Computed values

Task: estimate the r²SCAN+rVV10 result for NiYC2 (Amm2).
Answer: mean atomic volume 12.0 Å³ per atom

Task: estimate the PBE+D3(BJ) result for a two-dimensional crystal of Sc2SeTe2 (2L, parallel orientation, Te eclipsing Te).
Answer: calculated smallest valence-to-conduction band gap at the same k-point 0.950 eV

Task: estimate the GW (G0W0 from PBE) result for lithium oxybromide antiperovskite.
Answer: calculated band gap 6.33 eV

Q: What does TPSS give for NbZrN2 (C2/m)?
A: The density of states N(E) averaged over approximately EF ± 0.4 eV is 0.361 states/eV per atom.

Task: estimate the PET-OMat-S (machine-learned potential) result for NbMoNi6 (Pmm2) (1 + 1 superlattice).
Answer: formation energy from the elements -0.20 eV/atom

Task: estimate the PBEsol result for GaAlPAs (Pmm2) (superlattice, 3/3 stacking).
Answer: electron band mass 0.30 mₑ

Task: estimate the PBEsol result for Zn3Mg3SSe5 (Cm) (superlattice, 2/2 stacking).
Answer: mean atomic volume 23.6 Å³ per atom

Q: What does vdW-DF-cx give for MoVS4 (P-6m2)?
A: The magnetization M is 0.08 μB per atom.

Task: estimate the PBE result for GaCuSeS (I2_12_12_1) (superlattice, 1/1 stacking).
Answer: avg. distance from S to its 4 NNs 2.327 Å

Task: estimate the rev-vdW-DF2 result for a two-dimensional crystal of cobalt bromide (2L, θ = 180°, Br aligned over a deeper Br atom).
Answer: magnetization M 1.00 μB per atom

Task: estimate the PET-OMat-S (machine-learned potential) result for Ta2AsP (Imm2).
Answer: formation energy from the elements -0.72 eV/atom

Q: What does r2SCAN give for a two-dimensional crystal of WSeTe (bilayer, parallel stacking, Te above a hollow site) (remark: doubtful)?
A: The E_vac − E_CBM is 4.47 eV.

Task: estimate the PBEsol result for SnCsBrICl (P4/mmm) (superlattice, 2/2 stacking).
Answer: formation energy from the elements -1.28 eV/atom

Q: What does PBE give for Ni2PtRuSi4 (Pm) (superlattice, 1/1 stacking)?
A: The avg. distance from Pt to its 10 NNs is 2.626 Å and the avg. distance from Ru to its 10 NNs is 2.589 Å.

Q: What does PET-MAD-S 1.6 (machine-learned potential) give for PbSnSi4Ge6 (Pmm2) (superlattice, 2/2 stacking)?
A: The formation energy from the elements is 0.08 eV/atom.

Q: What does rev-vdW-DF2 give for SnPbS2 (P21/m) (4 + 4 superlattice)?
A: The mass density is 6.330 g/cm3, the nearest-neighbor distance averaged over all atoms is 2.721 Å, the a-axis length is 4.262 Å, the length of lattice vector b is 4.125 Å, the c is 23.32 Å and the conventional-cell β is 93.54 degrees.
As measured, SnPbS2 (teallite, Pnma) has a density of 6.36 g/cm³ (measured specific gravity).